Calculated properties

[AFQMC on cohesion (against r²SCAN)] Cs2HgSnSe4 [I-42m, No. 121]: ΔE_coh (AFQMC − DFT) = 0.07 eV per atom
[AFQMC on cohesion (against r²SCAN)] Li2HgGeSe4 [I-42m]: ΔE_coh (AFQMC − DFT) = 0.09 eV per atom